monoclinic N3Sc2Y (space group P21/m) by PBEsol -> lowest Γ-point phonon frequency excluding acoustic modes (imaginary reported as negative) 144.9 cm-1
K2Te (space group Fm-3m) by HSE06 -> computed band gap E_g 2.80 eV
Pb3Sb (space group Pm) by PET-OMAD-S (machine-learned potential) (remark: without LO-TO splitting) -> maximum zone-center phonon frequency (no LO-TO splitting) 74 cm-1
tetragonal BiKLa (space group I4/mmm) by PBE -> cell length a 5.177 Å, length of lattice vector c 18.83 Å, crystal density 5.094 g/cc, mean distance to the closest neighbouring atom 3.515 Å
trigonal C4Ta2TiV5 (space group P3m1) by SevenNet-l3i5 (machine-learned potential) -> volume per atom 12.1 A^3/atom
orthorhombic MoSi4W (space group Cmmm) by PBEsol (remark: doubtful) -> density of states within about 0.2 eV of the Fermi energy 0.087 states/eV per atom
monoclinic Hf2N3Ti (space group C2/m), Immm site ordering by LDA -> density of states within about 0.4 eV of the Fermi energy 0.381 states/eV per atom
NbS2Se2W, freestanding sheet, +1.5% equibiaxial in-plane strain by r²SCAN+rVV10 -> density of states within about 0.2 eV of the Fermi energy 0.436 states/eV per atom
rhombohedral GeO6SiSn2 (space group R3) by MACE-MPA-0 (machine-learned potential) -> bulk modulus K 49 GPa
trigonal Al4GaInSb6 (space group P3m1) by PBE -> formation energy per atom -0.14 eV per atom
monoclinic B2C3Hf2Ti3 (space group Cm), +0.5% equibiaxial strain in (010) by PBE -> volume per atom 11.9 A^3/atom
Pb2SSe (space group P4/mmm) by PBEsol (remark: without LO-TO splitting) -> maximum zone-center phonon frequency (no LO-TO splitting) 105 cm-1